When interstitial Rh in beta-Si3N4 [P63/m] (net spin 2 μB at charge +1 and 1 μB at charge 0) is calculated with DFT-r2SCAN (remark: such values missed their lab check), the reorganization energy in charge state +1, from the optimized geometry of charge state 0 is 1.12 eV, the Huang–Rhys factor in charge state +1, starting from the geometry of charge state 0 is 41, the ħΩ (charge +1, +1/0 configuration coordinate) is 23 meV, the reorganization energy in charge state 0, from the optimized geometry of charge state +1 is 0.81 eV, the Huang–Rhys factor in charge state 0, starting from the geometry of charge state +1 is 31 and the ħΩ (charge 0, +1/0 configuration coordinate) is 20 meV.
We ran DFT-r2SCAN on N in an interstitial position next to H in an interstitial position in monoclinic hafnium oxide (overall spin moment 0 μB when the defect charge is +2, 1 μB when it is +1, metastable arrangement when it is +1) (remark: a lower electronic state was found; one charge is never the lowest (negative U); such values missed their lab check) and found that its reorganization energy in charge state +2, from the optimized geometry of charge state +1 is 2.00 eV.
When Mg on Si's site next to interstitial H in α-quartz SiO2 [P3221] (net spin 0 μB at charge +1 and 1 μB at charge 0, in a metastable form at charge 0) is calculated with DFT-r2SCAN (remark: it has rearranged away from the named sites; from an extrapolated curve; such values missed their lab check), the reorganization energy in charge state +1, from the optimized geometry of charge state 0 is 1.82 eV.
We ran DD-r2SCAN on Cl in an interstitial position next to substitutional S in diamond cubic silicon (overall spin moment 0 μB when the defect charge is +1, 1 μB when it is 0) (remark: it has rearranged away from the named sites; such values missed their lab check) and found that its reorganization energy in charge state +1, from the optimized geometry of charge state 0 is 0.43 eV.